DFT results

crystal	case	method	remark	result
m-hafnia	W_Hf-Lu_Hf pair, charge 0, spin 1/2, about C1 symmetry, nucleus: W with 7 O at 1.92 to 2.22 Å, part of the defect and with the most spin	HSE06	transition-metal guests' couplings missed their lab check; the orbital term is left out, and may be large; the isotropic part lacks core polarization; in a test radical the isotropic part was over 25% off the all-electron value	axial ¹⁸³W hyperfine coupling b (A∥ = a + 2b) 36.9 MHz
low-cristobalite SiO2(101) with 4.9 NH2 per square nanometre	etch step (*O)SiF3 + HF(g) → *OH + SiF4(g) (HF breaking the last Si-O back bond; once the site has reacted with 2 HF), simulation cell of 1.63 nm²	r2SCAN+rVV10	not checked against measurements; a better way to the gas may need less; the surface is metastable, as it has a lower form	desorption energy of the gaseous product 0.49 eV